DFT results

- ruthenarsenite (RuAs): DFT (r2SCAN) density of states within about 0.2 eV of the Fermi level 0.673 states/eV per atom